formula & case & functional & remark & result \\
\hline
Ga substituting for one Ni atom at a depth of 0.5 Å in Ni/Si-terminated NiSi(111) & indices refer to a cell with b < a < c & BEEF-vdW on rescaled rev-vdW-DF2 geometries & the same calculation in rev-vdW-DF2 missed its lab check on pure metals; a host atom moved far off its site & E$_{sub}$ (Ga from GaH$_3$(g) − 3/2 H$_2$(g), Ni to FM bulk Ni) -0.89 eV; seg. energy (ref. like site at depth 4.0 Å, negative favors this site) -1.83 eV \\
substitutional Cu on one Si site 5.6 Å below the Si-terminated ZrSi$_2$(021) surface & axes c < a < b & r2SCAN+rVV10 on rescaled rev-vdW-DF2 geometries & the same calculation in rev-vdW-DF2 missed its lab check on pure metals; run without spin, though it may be magnetic & substitutional formation energy E$_{form}$ (Cu supplied by solid copper, Si removed to solid silicon) 0.93 eV \\
substitutional Mg at the Mo site 5.0 Å below the Si-terminated (112) surface of tetragonal MoSi$_2$ & - & BEEF-vdW on rescaled rev-vdW-DF2 geometries & the same calculation in rev-vdW-DF2 missed its lab check on pure metals & substitutional formation energy E$_{form}$ (Mg supplied by solid magnesium, Mo removed to solid molybdenum) 3.02 eV \\
C in place of one Si atom in the top plane of the Si/Ti-terminated C54-TiSi2(131) surface & carbon atom shifts off its nominal site on relaxing, crystal axes a < b < c & rev-vdW-DF2 & this method missed its lab check on pure metals & C-on-Si formation energy E$_{form}$ (chemical potentials: gas-phase CH$_4$ − 2 H$_2$ for C, elemental solid for Si) 2.78 eV; seg. energy (ref. like site at depth 4.6 Å, negative favors this site) -1.30 eV \\
C in place of one Ru atom in the top plane of the Ru(10-11) surface & C relaxes off the site & r2SCAN+rVV10 on rescaled rev-vdW-DF2 geometries & the same calculation in rev-vdW-DF2 missed its lab check on pure metals & C-on-Ru formation energy E$_{form}$ (chemical potentials: gas-phase CH$_4$ − 2 H$_2$ for C, elemental solid for Ru) 2.06 eV; seg. energy (ref. like site at depth 4.4 Å, negative favors this site) -2.73 eV \\
substitutional C at a lattice site 4.6 Å below the stepped Ir(211) surface & C moves off-site on relaxation & r2SCAN+rVV10 on rescaled rev-vdW-DF2 geometries & the same calculation in rev-vdW-DF2 missed its lab check on pure metals & C-on-Ir formation energy E$_{form}$ (chemical potentials: gas-phase CH$_4$ − 2 H$_2$ for C, elemental solid for Ir) 4.46 eV \\
single Ag-for-Cu substitution in the uppermost atomic plane of Cu(111) & - & r2SCAN+rVV10 on rescaled rev-vdW-DF2 geometries & the same calculation in rev-vdW-DF2 missed its lab check on pure metals & substitutional formation energy E$_{form}$ (Ag supplied by solid silver, Cu removed to solid copper) -0.02 eV; seg. energy (ref. like site at depth 4.1 Å, negative favors this site) -0.56 eV \\
Ni_Ta defect 4.2 Å beneath the Si-terminated (10-12) surface of TaSi$_2$ & - & BEEF-vdW on rescaled rev-vdW-DF2 geometries & the same calculation in rev-vdW-DF2 missed its lab check on pure metals & ΔE$_{subst}$ with ferromagnetic Ni(s) as source and Ta(s) as sink 2.36 eV \\
Cu substituting for one Al atom at a depth of 4.3 Å in Al/Rh-terminated RhAl(110) & - & r2SCAN+rVV10 on rescaled rev-vdW-DF2 geometries & the same calculation in rev-vdW-DF2 missed its lab check on pure metals & substitutional formation energy E$_{form}$ (Cu supplied by solid copper, Al removed to solid aluminum) 1.96 eV \\
one Zr atom filling a single Al vacancy in the top atomic layer of the Al-terminated (100) facet of RuAl & - & rev-vdW-DF2 & this method missed its lab check on pure metals & substitutional formation energy E$_{form}$ (Zr supplied by solid zirconium, Al removed to solid aluminum) -0.06 eV; seg. energy (ref. like site at depth 5.8 Å, negative favors this site) 0.06 eV \\
substitutional Ni on one Si site 1.4 Å below the Si-terminated NiSi$_2$(111) surface & - & BEEF-vdW on rescaled rev-vdW-DF2 geometries & the same calculation in rev-vdW-DF2 missed its lab check on pure metals & ΔE$_{subst}$ with ferromagnetic Ni(s) as source and Si(s) as sink -0.10 eV; seg. energy (ref. like site at depth 4.6 Å, negative favors this site) 0.35 eV \\
substitutional B at the Ni site 4.2 Å below the Al/Ni-terminated NiAl(110) surface & - & RPBE on rescaled rev-vdW-DF2 geometries & the same calculation in rev-vdW-DF2 missed its lab check on pure metals & E$_{sub}$ (B from BH$_3$(g) − 3/2 H$_2$(g), Ni to FM bulk Ni) 1.96 eV \\